Computed values

Crystal  System  Method  Remark  Excess stress per face along the cell's 5.04 Å edge (positive if tensile) [N/m]  Excess stress per face perpendicular to the cell's 5.04 Å edge (positive if tensile) [N/m]  Magnitude of the shear excess stress per face along the cell's 5.04 Å edge [N/m]
a free-standing (101) film of 8 cation layers cut from polar orthorhombic (Pca21) Hf0.5Zr0.5O2  polar axis c, Hf and Zr in alternate planes, with 2 × (O replaced by 2 F) on each face per 37 Å² cell  r²SCAN+rVV10  not checked against measurements; includes the effect of the field from its faces' net charge; it may have no barrier to the lower form; only metastable  -2.34  -1.76  0.15